PBEsol gives CoNi5 (P2/m) (+1.5% biaxial strain in the (100) plane) a density of states within about 0.2 eV of the Fermi energy of 1.405 states/eV per atom, a spin polarization near the Fermi level of -76.58 %, a largest atomic spin magnetic moment of 1.708 μ_B, an E_strain of 5.904 meV/atom and a mean in-plane stress σ∥ (positive = tensile) of 6.058 GPa.
HSE06 predicts that Sc5Sb4S (I4/m) has a density of states within about 0.2 eV of the Fermi energy of 0.213 states/eV per atom.
PBEsol predicts that Ta4RhFe3 (P4/mmm) (+1.5% shear strain between [100] and [001]) has a density of states within about 0.2 eV of the Fermi energy of 0.902 states/eV per atom, a spin polarization near the Fermi level of 37.81 %, a largest atomic spin magnetic moment of 1.340 μ_B, an E_strain of 0.637 meV/atom and a shear stress of 0.950 GPa.
r2SCAN predicts that Ni7GaAs2 (I4/mmm) (+1% biaxial strain in the (001) plane) has a density of states within about 0.2 eV of the Fermi energy of 0.481 states/eV per atom, an E_strain of 1.405 meV/atom and a mean in-plane stress σ∥ (positive = tensile) of 1.365 GPa.